Calculated properties

formula & symmetry & system & method & remark & result & lab value \\
\hline
BaAg$_2$ZnPb & Imm2, orthorhombic & - & PET-MAD-S 1.6 (machine-learned potential) & without LO-TO splitting & top optical phonon 159 cm-1 & - \\
Ba$_2$Ni$_2$Sn & C2/c, monoclinic & - & HSE06 & - & theoretical band gap 0.00 eV & - \\
C$_{14}$H$_{24}$N$_2$NiO$_{15}$P$_4$ & C2/c, monoclinic & +1% biaxial strain in the (001) plane & LDA & - & largest spin moment on one atom 1.532 μB & - \\
carbon dioxide & P4$_2$/mnm, tetragonal & at 2 GPa & r2SCAN+D3(BJ) & - & onset of strong absorption (10 per μm) 8.305 eV; reflectance at 589 nm 5.528 %; refractive index at 589 nm 1.615; extinction coefficient at 589 nm 0.000; refractive index at 193 nm 1.864; extinction coefficient at 193 nm 0.000 & CO2 (cubic) at ambient pressure: refractive index 1.4 (at 589 nm, solid CO2) \\